Calculated properties

V<sub>2</sub>CrCN<sub>2</sub> in P3m1, #156 by r2SCAN -> net magnetization 0.00 μ_B/atom
In<sub>3</sub>Pd<sub>2</sub>Co<sub>4</sub>Sc<sub>2</sub>Lu in Immm, #71 by r2SCAN -> net magnetization 0.00 μ_B/atom